TASK gives YZn2SbO6 (R3) a calculated direct band gap of 3.899 eV.

HSE06@PBE gives a two-dimensional structure of ordered GaSe$_{0.5}$S$_{0.5}$ a calculated direct band gap of 3.178 eV.